Simulation summary

| Compound | System | Functional | Remark | ε∞ (E ⊥ c) | ion-clamped dielectric constant parallel to c |
|---|---|---|---|---|---|
| wurtzite AlN with Mg on 4.17% of the cation sites and Ta on 2.08% of the cation sites | stress-free, one quasi-random Al45Mg2TaN48 cell | r²SCAN+rVV10 | this method missed its lab check | 4.29 | 4.52 |
| beryllium-doped wurtzite ZnO (25% of cation sites) | (0001) epitaxial film, -2% biaxial strain, alloy modeled by one Zn36Be12O48 SQS | DFT-LDA | the same calculation in r2SCAN+rVV10 missed its lab check | 4.18 | 4.35 |
| zinc- and silicon-codoped wurtzite GaN, with 12.5% and 12.5% of cation sites occupied, respectively | zero stress, one Ga36Zn6Si6N48 special quasirandom structure (SQS) | DFT (r2SCAN) | the same calculation in r2SCAN+rVV10 missed its lab check | 5.34 | 5.53 |
| boron-doped wurtzite AlN (4.17% of cation sites) | (0001) epitaxial film, +2% biaxial strain, alloy modeled by one Al46B2N48 SQS | DFT (PBEsol) | the same calculation in r2SCAN+rVV10 missed its lab check | 4.65 | 4.83 |
| wurtzite Al0.67Sc0.33N with Ti on 6.25% of the cation sites and compensating vacancies on 2.08% of the cation sites | stress-free, one quasi-random Al28Sc16Ti3N48 cell | DFT (r2SCAN) | the same calculation in r2SCAN+rVV10 missed its lab check | 5.27 | 5.56 |
| scandium-doped wurtzite GaN (25% of cation sites) | (0001) epitaxial film, 0% biaxial strain, alloy modeled by one Ga36Sc12N48 SQS | r²SCAN+rVV10 | this method missed its lab check | 5.67 | 5.83 |
| wurtzite Al0.67Sc0.33N with Ga on 16.7% of the cation sites | stress-free, one quasi-random Al24Sc16Ga8N48 cell | DFT (r2SCAN) | the same calculation in r2SCAN+rVV10 missed its lab check | 5.14 | 5.37 |
| wurtzite AlN with Zn on 16.7% of the cation sites and Hf on 16.7% of the cation sites | (0001) film at -2% biaxial strain, one quasi-random Al32Zn8Hf8N48 cell | DFT (PBEsol) | the same calculation in r2SCAN+rVV10 missed its lab check | 5.54 | 5.82 |
| wurtzite AlN with Y on 33.3% of the cation sites | (0001) film at -1% biaxial strain, one quasi-random Al32Y16N48 cell | DFT (r2SCAN) | the same calculation in r2SCAN+rVV10 missed its lab check | 5.15 | 5.23 |
| w-Al0.75Sc0.25N with 6.25% Si and 2.08% compensating vacancies on the cation sublattice | (0001) epitaxial film, +2% biaxial strain, alloy modeled by one Al32Sc12Si3N48 SQS | r²SCAN+rVV10 | this method missed its lab check | 4.84 | 5.07 |
| wurtzite AlN alloyed with Y at 25% of cation sites, with Y filling contiguous (0001) planes in turn | fully relaxed Al36Y12N48 supercell | DFT (PBEsol) | the same calculation in r2SCAN+rVV10 missed its lab check; the cell is held, and may deform if free | 5.96 | 5.46 |
| gadolinium-doped wurtzite AlN (33.3% of cation sites) | (0001) epitaxial film, +1% biaxial strain, alloy modeled by one Al32Gd16N48 SQS | DFT-LDA | the same calculation in r2SCAN+rVV10 missed its lab check | 5.91 | 5.95 |
| sodium- and yttrium-codoped wurtzite ZnO, with 8.33% and 8.33% of cation sites occupied, respectively | zero stress, one Zn40Na4Y4O48 special quasirandom structure (SQS) | DFT (r2SCAN) | the same calculation in r2SCAN+rVV10 missed its lab check | 4.09 | 4.12 |
| wurtzite AlN with Mg on 12.5% of the cation sites and Ge on 12.5% of the cation sites | stress-free, one quasi-random Al36Mg6Ge6N48 cell | DFT (PBEsol) | the same calculation in r2SCAN+rVV10 missed its lab check | 4.77 | 5.02 |
| wurtzite AlN with Zn on 16.7% of the cation sites and Ti on 16.7% of the cation sites | stress-free, one quasi-random Al32Zn8Ti8N48 cell | DFT-LDA | the same calculation in r2SCAN+rVV10 missed its lab check | 5.74 | 6.12 |
| magnesium- and silicon-codoped wurtzite GaN, with 16.7% and 16.7% of cation sites occupied, respectively | (0001) epitaxial film, 0% biaxial strain, alloy modeled by one Ga32Mg8Si8N48 SQS | DFT-LDA | the same calculation in r2SCAN+rVV10 missed its lab check | 5.31 | 5.49 |
| calcium-doped wurtzite ZnO (25% of cation sites) | (0001) epitaxial film, -3% biaxial strain, alloy modeled by one Zn36Ca12O48 SQS | DFT (PBEsol) | the same calculation in r2SCAN+rVV10 missed its lab check | 4.35 | 4.49 |
| zinc- and hafnium-codoped wurtzite GaN, with 4.17% and 4.17% of cation sites occupied, respectively | zero stress, one Ga44Zn2Hf2N48 special quasirandom structure (SQS) | DFT (PBEsol) | the same calculation in r2SCAN+rVV10 missed its lab check | 5.98 | 6.20 |
| lanthanum-doped wurtzite Al0.67Sc0.33N (16.7% of cation sites) | (0001) epitaxial film, -3% biaxial strain, alloy modeled by one Al24Sc16La8N48 SQS | DFT-LDA | the same calculation in r2SCAN+rVV10 missed its lab check | 6.46 | 6.57 |
| zinc- and zirconium-codoped wurtzite GaN, with 16.7% and 16.7% of cation sites occupied, respectively | (0001) epitaxial film, -2% biaxial strain, alloy modeled by one Ga32Zn8Zr8N48 SQS | DFT-LDA | the same calculation in r2SCAN+rVV10 missed its lab check | 6.53 | 6.80 |
| zinc- and titanium-codoped wurtzite AlN, with 4.17% and 4.17% of cation sites occupied, respectively | zero stress, one Al44Zn2Ti2N48 special quasirandom structure (SQS) | DFT (r2SCAN) | the same calculation in r2SCAN+rVV10 missed its lab check | 4.41 | 4.66 |
| lutetium-doped wurtzite Ga0.75Sc0.25N (16.7% of cation sites) | zero stress, one Ga28Sc12Lu8N48 special quasirandom structure (SQS) | DFT (r2SCAN) | the same calculation in r2SCAN+rVV10 missed its lab check | 5.83 | 6.00 |
| zinc- and titanium-codoped wurtzite Al0.67Sc0.33N, with 2.08% and 2.08% of cation sites occupied, respectively | zero stress, one Al30Sc16TiZnN48 special quasirandom structure (SQS) | r²SCAN+rVV10 | this method missed its lab check | 5.09 | 5.38 |
| w-ZnO with 4.17% In and 2.08% compensating vacancies on the cation sublattice | zero stress, one Zn45In2O48 special quasirandom structure (SQS) | DFT (PBEsol) | the same calculation in r2SCAN+rVV10 missed its lab check; the gap is narrow, which makes responses unsure | 5.47 | 5.45 |
| magnesium-doped wurtzite ZnO (16.7% of cation sites) | (0001) epitaxial film, 0% biaxial strain, alloy modeled by one Zn40Mg8O48 SQS | r²SCAN+rVV10 | this method missed its lab check | 3.97 | 4.04 |
| Zn,O-codoped wurtzite AlN with 8.33% of the cation sites occupied by Zn and 8.33% of the anion sites by O | zero stress, one Al44Zn4N44O4 special quasirandom structure (SQS) | DFT (r2SCAN) | the same calculation in r2SCAN+rVV10 missed its lab check | 4.17 | 4.36 |
| zinc- and titanium-codoped wurtzite Al0.67Sc0.33N, with 4.17% and 4.17% of cation sites occupied, respectively | zero stress, one Al28Sc16Ti2Zn2N48 special quasirandom structure (SQS) | hybrid DFT (HSE06) | the same calculation in r2SCAN+rVV10 missed its lab check | 4.92 | 5.21 |
| zinc- and hafnium-codoped wurtzite GaN, with 25% and 25% of cation sites occupied, respectively | zero stress, one Ga24Zn12Hf12N48 special quasirandom structure (SQS) | DFT-LDA | the same calculation in r2SCAN+rVV10 missed its lab check | 6.64 | 6.85 |
| beryllium- and zirconium-codoped wurtzite AlN, with 8.33% and 8.33% of cation sites occupied, respectively | zero stress, one Al40Be4Zr4N48 special quasirandom structure (SQS) | hybrid DFT (HSE06) | the same calculation in r2SCAN+rVV10 missed its lab check | 4.49 | 4.73 |
| boron-doped wurtzite GaN (8.33% of cation sites) | (0001) epitaxial film, 0% biaxial strain, alloy modeled by one Ga44B4N48 SQS | DFT-LDA | the same calculation in r2SCAN+rVV10 missed its lab check | 5.63 | 5.81 |
| Ti,C-codoped wurtzite AlN with 8.33% of the cation sites occupied by Ti and 8.33% of the anion sites by C | zero stress, one Al44Ti4C4N44 special quasirandom structure (SQS) | DFT (PBEsol) | the same calculation in r2SCAN+rVV10 missed its lab check | 5.11 | 5.50 |
| calcium- and titanium-codoped wurtzite AlN, with 8.33% and 8.33% of cation sites occupied, respectively | (0001) epitaxial film, -2% biaxial strain, alloy modeled by one Al40Ca4Ti4N48 SQS | r²SCAN+rVV10 | this method missed its lab check | 4.68 | 4.99 |